Calculated properties

| crystal | space group | case | theory | remark | highest optical phonon frequency at Γ [cm⁻¹] |
|---|---|---|---|---|---|
| BeZn<sub>2</sub>S<sub>3</sub> | P3m1 | +3% biaxial strain parallel to (10-10) | DFT-PBEsol | without LO-TO splitting | 553 |